First-principles data

Fe2PdNi6 (space group C2/m), (001) surface, 7.1 Å film
functional: LDA
DOS near E_F (about ±0.2 eV): 1.383 states/eV per atom
near-E_F spin polarization: -72.54 %
maximum spin magnetic moment on a single atom: 2.830 μB

cesium magnesium zinc arsenide CsMg₂Zn₂As₃ (space group Pmmm, #47), Au-on-Zn substitution, site fraction 1/8
functional: PBEsol
calculated width of the largest electronic gap close to E_F: 0.726 eV
calculated HOMO-LUMO energy gap ΔE_HL: 0.000 eV

Fe14CoNi (space group I4/mmm)
functional: PBEsol
net magnetization: 2.2 μB/atom

Zn (space group R3̄m, #166), Cd on a lattice site (site 1 of 2), doped with 16.7% cadmium
functional: HSE06
DOS near E_F (about ±0.4 eV): 0.221 states/eV per atom

ordered Mg₀.₅Zn₀.₅Te (space group Pna2₁, #33), (010) face, 17.7-Å-thick slab
functional: HSE06
calculated direct gap E_g,dir: 2.981 eV

platinum tin antimonide Pt₅SnSb (space group P4/mmm, #123), neutral vacancy on the Sb sublattice, supercell size: 28 atoms, reference: pure elements
functional: HSE06
remark: doubtful: it includes the strain energy of another functional's geometry
energy of formation: 3.5 eV

CdHg₂SeTe₂ (space group I4̄m2, #119)
functional: HSEsol
calculated width of the largest electronic gap close to E_F: 0.332 eV
calculated HOMO-LUMO energy gap ΔE_HL: 0.332 eV

In4AlGa7P6As6 (space group P1)
functional: LDA
remark: doubtful: the gap is so narrow that the bands may be inverted
directionally averaged hole effective mass (harmonic mean): 0.099 mₑ